InIBr2 (space group Cm, monoclinic) by rVV10 (remark: doubtful) -> hole effective mass m_h* harmonically averaged over directions 1.602 mₑ